Computed values

HISS run on TaTi5O12 (space group C2/m), N substituting for O (site 2 of 5), 1 in 24 finished: density of states within about 0.4 eV of the Fermi level = 0.171 states/eV per atom
mBEEF run on CaCrMoO6 (space group No. 8) finished: density of states within about 0.4 eV of the Fermi level = 0.239 states/eV per atom, spin polarisation near the Fermi level = 97.25 %, largest spin moment on one atom = 1.701 μB
DFT-HSE06 run on Sr4Sn2Bi5 (space group No. 2), neutral vacant Bi site (Va_Bi) (site 3 of 3), 33-atom supercell finished: density of states within about 0.4 eV of the Fermi level = 0.359 states/eV per atom
MGGAC run on TaWN (space group No. 156) finished: density of states within about 0.4 eV of the Fermi level = 0.609 states/eV per atom